Simulation summary

Ga (P-1) by r²SCAN → DOS near E$_{F}$ (about ±0.4 eV) 0.343 states/eV per atom
HfTa$_{3}$Pd$_{2}$Si$_{4}$ (Cm, #8) by PBEsol → atomic volume 15.2 A^3/atom
LaO₆SbSn (P312) by PBEsol → calculated min. direct gap 3.430 eV
half-Heusler ZrNiGe by PET-OMat-S (machine-learned potential) → G$_{VRH}$ 76.59 GPa, Hill-averaged Young's modulus 194.2 GPa, C$_{11}$ 249.3 GPa, C$_{12}$ 84.03 GPa, C$_{44}$ 72.81 GPa, Poisson's ratio from the Hill-averaged bulk and shear moduli 0.267